Computed values

clean (10-10) surface of wurtzite ZnO, O atom (in C3H7O; bonded to C, and to 2 Zn of the surface) of the adsorbed product of the step Ti(OiPr)4 → Ti(OiPr)3* + OiPr*, surface coverage 0.75 nm⁻² by r²SCAN ΔSCF on r²SCAN+rVV10 geometries (remark: its lab check passed, but had no case like this; the product may have lower forms) -> core-level O 1s binding energy (from the vacuum level of the adsorbate-free surface, calibrated to one measured line) 535.70 eV, core-level O 1s binding-energy shift (relative to the substrate's own line) 0.23 eV, initial-state part of the O 1s shift (relative to the substrate's own line) -0.39 eV, final-state (screening) part of the O 1s shift (relative to the substrate's own line) 0.62 eV
bare monoclinic HfO2(001), surface O atom (bonded to 2 Hf, and to Si of the adsorbate; level with the adsorbate-free surface's top heavy atom) beside intact adsorbed SiH4, coverage 0.95 per nm² by PBEsol ΔSCF on r²SCAN+rVV10 geometries (remark: its lab check passed, but had no case like this; the surface is metastable, as it has a lower form; at best metastable, as a reacted form is lower; a bond of the surface opens) -> core-level O 1s binding energy (from the vacuum level of the adsorbate-free surface, calibrated to one measured line) 536.90 eV, core-level O 1s binding-energy shift (relative to the substrate's own line) 0.71 eV
Ge(100)-(2×1), with one OH and one H on each dimer, and every OH on the same side of the row, surface O atom (bonded to H and Ge, and to In of the adsorbate; 0.1 Å below the adsorbate-free surface's top heavy atom) beside the adsorbed product of the step O-H* + InMe3 → O-InMe2* + CH4, coverage 0.78 per nm² by PBEsol ΔSCF on r²SCAN+rVV10 geometries (remark: its lab check passed, but had no case like this; the product may have lower forms) -> core-level O 1s binding energy (from the vacuum level of the adsorbate-free surface, calibrated to one measured line) 536.78 eV
hydroxylated (111) surface of bixbyite-type In2O3 with a bridging OH coverage of 3.4 nm⁻², surface O atom (bonded to 2 H and In; donating an H bond to Cl, donating an H bond to O; 0.6 Å above the adsorbate-free surface's top heavy atom) beside reacted HCl (split into Cl (on In) and H (on O)), surface coverage 0.56 nm⁻² by HSE06 ΔSCF on r²SCAN+rVV10 geometries (remark: its lab check passed, but had no case like this; other products may be lower) -> core-level O 1s binding energy (from the vacuum level of the adsorbate-free surface, calibrated to one measured line) 537.80 eV, core-level O 1s binding-energy shift (relative to the substrate's own line) 3.97 eV
surface-hydroxylated m-ZrO2(-111) (4.5 OH_br/nm²), surface O atom (bonded to H and Zr, and to Hf of the adsorbate; 0.9 Å above the adsorbate-free surface's top heavy atom) beside intact adsorbed Hf(OMe)4, surface coverage 0.75 nm⁻² by HSE06 ΔSCF on r²SCAN+rVV10 geometries (remark: its lab check passed, but had no case like this; a bond of the surface opens) -> core-level O 1s binding energy (from the vacuum level of the adsorbate-free surface, calibrated to one measured line) 536.30 eV, core-level O 1s binding-energy shift (relative to the substrate's own line) 1.67 eV
α-cristobalite SiO2(101) with 4.9 single silanols per nm², O atom (in C10H10O3Sc; bonded to C and O; accepting an H bond from O; one of 2 alike) of the adsorbed product of the step O-Sc(C5H5)2* + O3 → O-Sc(C5H5)(C5H5O3)* (earlier: ScCp3 binds at O-H and loses Cp as CpH), coverage 0.61 per nm² by PBEsol ΔSCF on r²SCAN+rVV10 geometries (remark: its lab check passed, but had no case like this; the product may have lower forms; less sure, as electrons probably drifted into a level that the hole pulls down) -> core-level O 1s binding energy (from the vacuum level of the adsorbate-free surface, calibrated to one measured line) 538.76 eV, core-level O 1s binding-energy shift (relative to the substrate's own line) 0.82 eV
a-InGaZnO4 functionalized with OH at 6.9 groups/nm², surface O atom (bonded to Zn and Ga, and to Ta of the adsorbate; 0.5 Å below the adsorbate-free surface's top heavy atom) beside the adsorbed product of the step O-H* + O-Ta(NMe2)4* → (O)2Ta(NMe2)3* + HNMe2 (earlier: Ta(NMe2)5 binds at O-H and loses NMe2 as HNMe2), surface coverage 0.86 nm⁻² by PBEsol ΔSCF on r²SCAN+rVV10 geometries (remark: its lab check passed, but had no case like this; one small patch, and a learned potential made the glass; the surface is metastable, as it has a lower form; the product may have lower forms) -> core-level O 1s binding energy (from the vacuum level of the adsorbate-free surface, calibrated to one measured line) 535.74 eV, core-level O 1s binding-energy shift (relative to the substrate's own line) 1.09 eV
clean bixbyite Y2O3(111) surface, surface O atom (bonded to H and 3 Y; 0.2 Å above the adsorbate-free surface's top heavy atom) beside reacted MeOH (split into CH3O (on Y) and H (on O)), surface coverage 0.52 nm⁻² by HSE06 ΔSCF on r²SCAN+rVV10 geometries (remark: its lab check passed, but had no case like this; other products may be lower) -> core-level O 1s binding energy (from the vacuum level of the adsorbate-free surface, calibrated to one measured line) 536.46 eV, core-level O 1s binding-energy shift (relative to the substrate's own line) 2.71 eV
hydroxylated rutile SnO2(110) slab, 4.7 terminal OH and 4.7 μ-OH per nm², surface O atom (bonded to Sn, and to Sn of the adsorbate; accepting an H bond from O; level with the adsorbate-free surface's top heavy atom) beside the adsorbed product of the step (O)2Sn(NMe2)2* + H2O → (O)2Sn(NMe2)(OH)* + HNMe2 (earlier: Sn(NMe2)4 binds at O-H and loses NMe2 as HNMe2, then the grafted group loses NMe2 as HNMe2 to another O-H), surface coverage 0.78 nm⁻² by HSE06 ΔSCF on r²SCAN+rVV10 geometries (remark: its lab check passed, but had no case like this; one NMe2 had taken a further hydrogen beforehand, which the equation doesn't show; the product may have lower forms) -> core-level O 1s binding energy (from the vacuum level of the adsorbate-free surface, calibrated to one measured line) 535.34 eV, core-level O 1s binding-energy shift (relative to the substrate's own line) -0.69 eV
amorphous Al2O3 between TaN(001) electrodes with 4.8 more O per nm², added O atom (bonded to 1 Ta at 1.77 Å and 1 Al at 1.91 Å with an angle of 168°; 2.0 Å into the amorphous Al2O3 from the electrode's outer plane) at interstitial O (2.0 Å into the amorphous Al2O3 from the electrode's outer plane) in a stack by PBEsol ΔSCF on r²SCAN geometries (remark: atoms' shifts narrowly missed their lab check; one small model of the interface; the stack has a lower, rebuilt form; includes a wider rearrangement of the stack; atoms move off their sites; the oxide's binding energies are probably too high) -> core-level O 1s binding energy (from the Fermi level, calibrated to one measured line) 530.55 eV
(OH + H)/AlN(10-10) (one Al-OH bond per top Al, one N-H bond per top N), surface O atom (bonded to 2 H and Al; donating 2 H bonds to O; level with the adsorbate-free surface's top heavy atom) beside reacted WF6 (turned into F6OW (with O from the slab, on Al)), surface coverage 1.08 nm⁻² by PBEsol ΔSCF on r²SCAN+rVV10 geometries (remark: its lab check passed, but had no case like this; the surface is metastable, as it has a lower form; other products may be lower) -> core-level O 1s binding energy (from the vacuum level of the adsorbate-free surface, calibrated to one measured line) 538.76 eV
amorphous Al2O3 with 7.2 F per nm², O atom (bonded to Ru, and to Al of the surface) of intact adsorbed RuO4, coverage 0.90 per nm² by r²SCAN ΔSCF on r²SCAN+rVV10 geometries (remark: its lab check passed, but had no case like this; one small patch, and a learned potential made the glass; the surface is metastable, as it has a lower form; less sure, as electrons probably drifted into a level that the hole pulls down) -> core-level O 1s binding energy (from the vacuum level of the adsorbate-free surface, calibrated to one measured line) 539.07 eV, core-level O 1s binding-energy shift (relative to the substrate's own line) 1.35 eV, final-state (screening) part of the O 1s shift (relative to the substrate's own line) -1.33 eV
hydroxylated anatase TiO2(001), with 4.7 terminal OH per nm², surface O atom (bonded to Ti, and to Ti of the adsorbate; level with the adsorbate-free surface's top heavy atom; one of 2 alike) beside the adsorbed product of the step O-H* + O-TiBr3* → (O)2TiBr2* + HBr (earlier: TiBr4 binds at O-H and loses Br as HBr), coverage 0.78 per nm² by HSE06 ΔSCF on r²SCAN+rVV10 geometries (remark: its lab check passed, but had no case like this; the real surface's full reconstruction is left out; the product may have lower forms) -> core-level O 1s binding energy (from the vacuum level of the adsorbate-free surface, calibrated to one measured line) 536.06 eV, core-level O 1s binding-energy shift (relative to the substrate's own line) 0.30 eV
bare (100) face of MgO, surface O atom (bonded to 3 Mg, and to Al of the adsorbate; 0.3 Å above the adsorbate-free surface's top heavy atom) beside the adsorbed product of the step AlMe3 → AlMe2* + Me*, surface coverage 0.71 nm⁻² by r²SCAN ΔSCF on r²SCAN+rVV10 geometries (remark: its lab check passed, but had no case like this; the product may have lower forms) -> core-level O 1s binding energy (from the vacuum level of the adsorbate-free surface, calibrated to one measured line) 534.29 eV, core-level O 1s binding-energy shift (relative to the substrate's own line) 0.42 eV, initial-state part of the O 1s shift (relative to the substrate's own line) 0.68 eV, final-state (screening) part of the O 1s shift (relative to the substrate's own line) -0.26 eV
Si0.5Ge0.5(100) with Si–OH and Ge–H on every dimer, alternating sides along the dimer row, O atom (bonded to Ru; one of 2 alike) of intact adsorbed RuO4, surface coverage 0.82 nm⁻² by PBEsol ΔSCF on r²SCAN+rVV10 geometries (remark: its lab check passed, but had no case like this; one random arrangement of the alloy; at best metastable, as a reacted form is lower; a bond of the surface opens; less sure, as electrons probably drifted into a level that the hole pulls down) -> core-level O 1s binding energy (from the vacuum level of the adsorbate-free surface, calibrated to one measured line) 535.03 eV
Pt(111) (clean surface), O atom (in CO; bonded to C; one of 2 alike) of the adsorbed product of the step Co(C5H5)(CO)* → Co(C5H5)* + CO* (earlier: CoCp(CO)2 dissociates at its bond to CO), surface coverage 0.94 nm⁻² by RPBE ΔSCF on r²SCAN+rVV10 geometries (remark: its lab check passed, but had no case like this; the program warned about the relaxation's electronic state; the product may have lower forms) -> core-level O 1s binding energy (from the Fermi level, calibrated to one measured line) 530.42 eV
a-Si2N2O with 1.7 NH2/nm², 3.4 OH/nm² and 3.4 NH/nm², O atom (bonded to C, and to Si of the surface; accepting an H bond from O) of intact adsorbed MeCHO, surface coverage 0.85 nm⁻² by PBEsol ΔSCF on r²SCAN+rVV10 geometries (remark: its lab check passed, but had no case like this; one small patch, and a learned potential made the glass; the surface is metastable, as it has a lower form; at best metastable, as a reacted form is lower) -> core-level O 1s binding energy (from the vacuum level of the adsorbate-free surface, calibrated to one measured line) 537.05 eV, core-level O 1s binding-energy shift (relative to the substrate's own line) 0.70 eV
bare (110) face of In0.5Ga0.5As, O atom (bonded to 2 H, and to Ga of the surface) of intact adsorbed H2O, surface coverage 0.69 nm⁻² by PBEsol ΔSCF on r²SCAN+rVV10 geometries (remark: its lab check passed, but had no case like this; the alloy is an ordered stand-in) -> core-level O 1s binding energy (from the vacuum level of the adsorbate-free surface, calibrated to one measured line) 538.32 eV
Si(110), with one H on each top Si atom, O atom (in CH3O2; bonded to C, and to Si of the surface) of reacted HCOOH (turned into CH3O2 (with H from the slab, on Si)), coverage 0.80 per nm² by r²SCAN ΔSCF on r²SCAN+rVV10 geometries (remark: other products may be lower) -> core-level O 1s binding energy (from the vacuum level of the adsorbate-free surface, calibrated to one measured line) 536.42 eV
(0001) face of beta-Si3N4 bearing 6.0 NH2 and 6.0 NH species per square nanometre, O atom (in a molecule with no bond to the surface; bonded to C; accepting an H bond from N) of intact adsorbed EtCOOH, surface coverage 0.67 nm⁻² by HSE06 ΔSCF on r²SCAN+rVV10 geometries (remark: its lab check passed, but had no case like this) -> core-level O 1s binding energy (from the vacuum level of the adsorbate-free surface, calibrated to one measured line) 535.67 eV
(NH2 + H)/GaN(10-10) (one Ga-NH2 bond per top Ga, one N-H bond per top N), O atom (in C2H3O2, which has no bond to the surface; bonded to C; accepting 2 H bonds from N; one of 2 alike) of reacted acetic acid (split into C2H3O2 (with no bond to the surface) and H (on N)), surface coverage 1.01 nm⁻² by r²SCAN ΔSCF on r²SCAN+rVV10 geometries (remark: its lab check passed, but had no case like this; other products may be lower) -> core-level O 1s binding energy (from the vacuum level of the adsorbate-free surface, calibrated to one measured line) 534.94 eV
Ir(111), with a quarter layer of O in fcc hollows (2×2), surface O atom (bonded to H, and to Si of the adsorbate; 1.9 Å above the adsorbate-free surface's top heavy atom) beside reacted SiH3(NMe2) (split into C2H7NSi (on Ir and O), H (on Ir) and OH (with O from the slab, with no bond to the surface)), coverage 0.98 per nm² by RPBE ΔSCF on r²SCAN+rVV10 geometries (remark: its lab check passed, but had no case like this; other products may be lower) -> core-level O 1s binding energy (from the Fermi level, calibrated to one measured line) 531.28 eV
a-Ta2O5 functionalized with OH at 4.7 groups/nm², surface O atom (bonded to 2 Ta, and to Ti of the adsorbate; 3.2 Å below the adsorbate-free surface's top heavy atom) beside the adsorbed product of the step O-H* + O-Ti(NMe2)3* → (O)2Ti(NMe2)2* + HNMe2 (earlier: Ti(NMe2)4 binds at O-H and loses NMe2 as HNMe2), surface coverage 0.79 nm⁻² by PBEsol ΔSCF on r²SCAN+rVV10 geometries (remark: its lab check passed, but had no case like this; one small patch, and a learned potential made the glass; the surface is metastable, as it has a lower form; the product may have lower forms) -> core-level O 1s binding energy (from the vacuum level of the adsorbate-free surface, calibrated to one measured line) 535.25 eV, core-level O 1s binding-energy shift (relative to the substrate's own line) -0.09 eV
orthorhombic Hf0.5Zr0.5O2 between TiN(111) electrodes with 5.6 more O per nm², O atom (bonded to 1 Al at 1.78 Å, 1 Hf at 2.10 Å and 1 Zr at 2.22 Å; bonded to the added Al; 3.7 Å into the orthorhombic Hf0.5Zr0.5O2 from the electrode's outer plane that the polarization points away from) at Al on Zr's site (3.1 Å into the orthorhombic Hf0.5Zr0.5O2 from the electrode's outer plane that the polarization points away from) in a stack by r²SCAN ΔSCF (remark: atoms' shifts narrowly missed their lab check; one small model of the interface; the oxide has a head-to-head domain wall; the oxide's binding energies are probably too high) -> core-level O 1s binding energy (from the Fermi level, calibrated to one measured line) 531.43 eV
hydroxylated hexagonal La2O3(0001), with 10.0 OH per nm², O atom (in CHO2; bonded to C, and to La of the surface; accepting an H bond from O) of the adsorbed product of the step OH* + HCOOH → O2CH* + H2O, coverage 0.83 per nm² by HSE06 ΔSCF on r²SCAN+rVV10 geometries (remark: its lab check passed, but had no case like this; one of several forms of this termination; the surface is metastable, as it has a lower form; the product may have lower forms; a little less sure, as it converged slowly) -> core-level O 1s binding energy (from the vacuum level of the adsorbate-free surface, calibrated to one measured line) 535.89 eV
a-HfO2 and a-SiO2 between two TiN(001) electrodes (+1.7 O/nm²), O atom (bonded to 2 Si at 1.59 to 1.66 Å with an angle of 166°; 2.2 Å from the defect's centre; 4.0 Å into the amorphous SiO2 from the electrode's outer plane) at an O vacancy (2.0 Å into the amorphous SiO2 from the electrode's outer plane) in a stack by PBEsol ΔSCF on r²SCAN geometries (remark: atoms' shifts narrowly missed their lab check; one small model of the interface; the stack has a lower, rebuilt form; the oxide's binding energies are probably too high) -> core-level O 1s binding energy (from the Fermi level, calibrated to one measured line) 531.57 eV
bare cubic TaN(100), distorted, O atom (bonded to C and Si, and to Ta of the surface) of intact adsorbed SiMe3(OMe), coverage 0.65 per nm² by r²SCAN ΔSCF on r²SCAN+rVV10 geometries (remark: its lab check passed, but had no case like this; the thin slab distorts; the surface is metastable, as it has a lower form; the slab is probably too thin, so it may be 0.4 eV off; at best metastable, as a reacted form is lower; the hole is probably overscreened in this small cell) -> core-level O 1s binding energy (from the Fermi level, calibrated to one measured line) 534.20 eV